Q: What does DFT (LDA) give for PbReS₂Se₂ in P3m1 (at 6 GPa)?
A: The DOS near EF (about ±0.2 eV) is 0.888 states/eV per atom.